Computed values

Within LDA, S substituting for As in InAl2P2As (P63mc) (1 in 8) (remark: doubtful: it includes the strain energy of another functional's geometry) is found to have a substitution energy of -0.52 eV.
Sr(Ca) in CaPtAs (P-6m2, No. 187) (Sr doping level: 25%) was studied in PBEsol, where its DOS within ~0.4 eV of E_F equals 0.464 states/eV per atom.
Within PBEsol, Zr3Fe2Ir (P4/mmm, No. 123) is found to have a magnetic moment per atom of 0.15 Bohr magnetons per atom.
Sb8Se3 (C2/m, No. 12) was studied in r²SCAN+rVV10, where its DOS within ~0.4 eV of E_F equals 0.147 states/eV per atom.
Within mBEEF, a (1 1 0) slab of tetrataenite (FeNi) (5.2 Å thick) is found to have an E_vac − E_F of 4.68 eV.
KNa2BiBr6 (R3, No. 146) was studied in HISS, where its calculated largest energy gap near the Fermi level equals 4.890 eV and its calculated energy of the lowest unoccupied state relative to the highest occupied state equals 4.890 eV.
Within TASK, a (1 1 0) slab of MgCuP (F-43m, No. 216) (10.2 Å thick) is found to have an electron affinity of 2.19 eV.
A (1 0 0) slab of CuBiSF2 (Cmcm, No. 63) (3.8 Å thick) was studied in HSE06, where its electron affinity equals 2.84 eV.
Within MACE-MPA-0 (machine-learned potential), neutral Zr(Hf) in Hf3Zr7Ga3Sb3 (P-62m, No. 189) (pure-element reservoirs, 32-atom supercell) is found to have an E_form of -0.30 eV.
A (001) thin film of ScZrBi (ca. 8 Å thick, in the ordered crystal's own setting, outermost Sc sites occupied by Li) was studied in PBEsol, where its mean NN distance equals 2.994 Å, its vertical distance between the top and bottom atoms equals 4.940 Å and its separation between a replacement atom and the closest atom in the rest of the thin film equals 2.997 Å.
Within r2SCAN, Ir2Co3 (P-6m2) is found to have a DOS within ~0.4 eV of E_F of 0.898 states/eV per atom, a spin polarization near the Fermi level of -26.94 % and a largest single-site spin moment (m_max) of 2.057 μ_B.
Within PBEsol, ScPtGaAl (Cmc2_1, No. 36) is found to have a DOS within ~0.4 eV of E_F of 0.404 states/eV per atom.
Zr(Ni) in fluorite-type nickel disilicide (on 1 of 8 sublattice sites) was studied in HSE06, where its substitution energy equals 2.86 eV.
Neutral V(N) (site 1 of 3) in Ti8N4O (P-4m2, No. 115) (calculated in a cell of 26 atoms) was studied in LDA, where its DOS within ~0.4 eV of E_F equals 0.659 states/eV per atom.
A (11-20) slab of RhAl3S6 (R-3, No. 148) (12.0 Å thick) was studied in r2SCAN, where its surface energy σ equals 0.70 J m-2.
Within PBEsol, Ag6P2Te7S (Pm) is found to have an average volume per atom of 28.3 Å³ per atom.